Computed values

Compound, Space group, Case, Method, Remark, Result, experiment
orthorhombic TiNiGe2, Pmn21, -, PET-OMat-S (machine-learned potential), -, bulk modulus B_0 111 GPa, -
wurtzite InN, P63mc, "(11-20) surface, 3.6 Å film", PBE+D3(BJ), -, electron affinity (EA) 4.3 eV, InN (P63mc): electron affinity 5.8 eV (approximate value)
rhombohedral RbLuSe2, R-3m, "(11-20) surface, 6.2 Å slab", PBE, -, ionization potential 4.0 eV, -
rhombohedral AlBAs2, R3m, -, PBE+D3(BJ), -, theoretical minimum direct energy gap 0.436 eV, -
half-Heusler TaFeSb, -, "(110) surface, 8.3 Å slab", PET-OMat-S (machine-learned potential), -, surface energy σ 1.8 J/m^2, -
MnPt2Ni9, P2/m, "Cu substituting for Pt, 1 in 4", PET-OMat-S (machine-learned potential), -, substitution energy E_sub 0.4 eV, -
orthorhombic CrNb2CN2, Immm, "(001) surface, 4.6 Å slab", PBEsol, -, DOS within ~0.2 eV of E_F 0.555 states/eV per atom; spin polarization near the Fermi level -1.34 %; highest spin moment of any atom 1.883 Bohr magnetons, -
WMoS2Te2, P-6m2, "neutral Cu interstitial, 24-atom cell, from the pure elements", LDA, doubtful: it includes the strain energy of another functional's geometry, ΔE_f 1.3 eV, -